Crystal	Space group	Functional	Result
rhombohedral ordered YSb0.5As0.5	R-3m, no. 166	HSE06 hybrid DFT	calculated bandgap 0.00 eV
tetragonal C16H16	P-4n2, no. 118	r²SCAN+rVV10	bulk modulus B 14 GPa